DFT results

WS2O (#67)
functional: HSE
remark: doubtful: it relaxed to a cell whose proportions differ from the given one's by over 8%
mixing energy relative to WO3 and WS3 in the P4/nmm structure: -14.46 meV/atom